Computed values

[a mean-field microkinetic model on optB88-vdW//rev-vdW-DF2 (worse than guessing on published processes)] Pt thermal ALD on Pt(111) with Pt(CH2CHCH2)2 as the precursor and CH3OH as the co-reactant, doses: 10 Pa for 2 s then 100 Pa for 10 s, with 5 s purges (remark: this model missed its lab check; the precursor already loosens a ligand as it lands; the model has no sink for the precursor's carbon, so any that stays limits growth; unlimited, CVD-like growth from an endless supply of gas, with solid C favoured): net Pt deposition per ALD cycle at 100 °C = 92 atoms/nm², net Pt deposition per ALD cycle at 200 °C = 8900 atoms/nm², net Pt deposition per ALD cycle at 300 °C = 5.9 atoms/nm², net Pt deposition per ALD cycle at 400 °C = 78 atoms/nm²
[optB86b-vdW on r2SCAN geometries] NiSi (space group Pnma, orthorhombic), vacancy-assisted Rh migration, starting from Rh on Si's site and a vacancy of Si, whose lowest pair has Rh moved to Ni's site, axes b < a < c (remark: not checked against measurements; an upper bound; activation energies built on it missed their lab check): E_m along [010] = 1.17 eV, E_m (3D), upper bound = 1.62 eV, energy of the highest solute–vacancy exchange transition state above the lowest-energy solute–vacancy pair = 1.01 eV
[r2SCAN] interstitial O in amorphous In2O3, mean over sites, Fermi level at the conduction band minimum, against ½O2 (remark: a learned potential made the glass; not checked against measurements, and a related check on crystals missed): ΔE_f (charge -2) = -0.34 eV
[ωB97M-V//ωB97X-D3(BJ)] gas-phase dissociation NbCl4(OtBu) → NbCl4 + OtBu (remark: not checked against measurements): D_0 = 3.35 eV
[PBEsol] Ga2O3(010) (β phase, clean surface), band of the Mo-O stretch of O bonded to Mo (one mode per cell) at the reacting site after the step MoO2Cl2 → MoO2Cl* + Cl*, 1.4 nm² cell (remark: other bonds also changed, which the equation doesn't show; the product may have lower forms): ⟨d⟩ of the stretching bonds = 1.676 Å
[HSE06-D3(BJ)//r2SCAN+rVV10 with a ωB97M-V cluster correction] α-cristobalite SiO2(101) with a single-silanol density of 4.9 nm⁻², reaction O-WF4(OH)* + H2O → O-WF3(OH)2* + HF (co-reactant's ligand exchange; following O-H* + WF6 → O-WF5* + HF and then O-WF5* + H2O → O-WF4(OH)* + HF; the grafted W is bonded to one O of the surface), 1.63 nm² cell (remark: r2SCAN+rVV10 missed its lab check on barriers): E_a (from the adsorbed state) = 1.38 eV, relative energy of the TS (separated reactants = 0) = 0.56 eV, transition-state energy relative to the adsorbed products = 0.72 eV
[BEEF-vdW on rescaled rev-vdW-DF2 geometries] outward diffusion of B at the TiN(100) surface, 1.4 B atoms/nm², from its most stable site up to 2.15 Å deep to that on the surface (remark: not checked against measurements; magnetic, but relaxed without spin; the highest saddle may be that of a move along the surface; the saddle leads to a state with a displaced host atom): overall energy barrier without zero-point correction = 0.39 eV
[harmonic transition-state theory on RPBE//rev-vdW-DF2] CH3CH2I* → C2H5* + I* on Ru(0001) with 0.6 p-cymene molecules per nm² preadsorbed, 1.59 nm² cell, cymene: p-cymene: log10(k_1/s⁻¹), forward step, T = 200 °C = 7.0, log10(k_1/s⁻¹), forward step, T = 300 °C = 8.0, log10(k_1/s⁻¹), forward step, T = 400 °C = 8.7, log10 of the reverse rate constant in s⁻¹ at 300 °C, per site at unit coverages = -2.9
[r2SCAN-D4/SMD//B3LYP-D4 with no outer waters] aqueous conversion of [Hf(HPO4)(H2PO4)(OH)3(H2O)]²⁻ (distorted octahedral, singlet, ligand bound by 2 phosphoryl O, protonated at phosphoryl O ×3) to [Hf(H2PO4)2(OH)4]²⁻ (octahedral, singlet, ligand bound by 2 phosphoryl O, protonated at phosphoryl O ×4), balanced by liquid water; ligand, in any protonation state: phosphate (remark: not checked against measurements): standard free energy change ΔG° at 25 °C = 5.2 kJ/mol
[r2SCAN+rVV10] amorphous SiOCN with 11% H (modelled as Si40O40N18C10H14), reaction Si-C + HCl → Si-Cl + H-C of one molecule with one Si-C bond, at one 1.88 Å bond picked as typical, with the attacked Si bonded to 2 O and 2 C, and the leaving C to 2 H and 2 Si at angles of 106°, 107° and 120° to the bond (remark: barely checked against measurements; the glass is a bond-switching model; probably about 0.2 eV too low, to judge by coupled cluster on molecules): transition state energy E_TS (referenced to the free gas and pristine glass) = 1.56 eV, reaction barrier measured from the molecule's most stable state beside the bond = 2.03 eV
[LAK on r2SCAN geometries] amorphous In-Ga-Zn oxide (In:Ga:Zn = 2:1:2), O atom (bonded to 2 In and 1 Ga at 1.83 to 2.15 Å) (the higher in coupling of 2 such), defect-free, quenched sample 7 (remark: such values missed their lab check; a learned potential made the glass): ¹⁷O C_Q = 5.24 MHz
[HSE06 at r2SCAN's lattice] BN (space group F-43m), C on N's site next to a vacancy of B, charge -2, C3v symmetry, atom: the defect's C, with 3 B as neighbours: Einstein frequency along the stiffest axis (all other atoms fixed) = 977 cm^-1